formula  space group  theory  formation energy [eV/atom]  experiment
rhombohedral LiAlC  R-3m  DFT (r2SCAN)  -0.23  -
Ti2IrO6  Pmma  DFT (r2SCAN)  -2.50  -
trigonal MgCrO4  P3_121  DFT (r2SCAN)  -2.19  MgCrO4 (phase not stated): formation enthalpy = -1342.8 kJ/mol (298 K)
triclinic CsSn15Te15I  P1  DFT (r2SCAN)  -0.31  -
monoclinic SrLaAgHgO4  P2/m  DFT (r2SCAN)  -2.10  -
monoclinic MgSb2S4  C2/m  DFT (r2SCAN)  -0.71  -
TiPd2  I4/mmm  DFT (r2SCAN)  -0.65  -
orthorhombic HfGe2  Amm2  DFT (r2SCAN)  -0.42  -
hexagonal ordered W0.875Mo0.125Se2  P-6m2  r2SCAN+rVV10  -0.62  -
rhombohedral CsSiBr3  R3m  HSE06+D3  -1.12  -
orthorhombic CsSc4SnO2Te2  Amm2  DFT (r2SCAN)  -1.95  -
tetragonal NaPd4Si4  I4/m  DFT (r2SCAN)  -0.35  -